Simulation summary

According to r²SCAN+rVV10, the reaction O-Zr(NEtMe)3* → O-ZrH(NEtMe)2* + MeN=CHMe (β-hydride elimination; following O-H* + Zr(NEtMe)4 → O-Zr(NEtMe)3* + HNEtMe; the grafted Zr is bonded to one O and one OH of the surface) on α-cristobalite SiO2(101) surface with 4.9 single silanol groups/nm² (A_cell = 1.63 nm²) has a new Zr-H bond length in the product of 1.96 angstrom.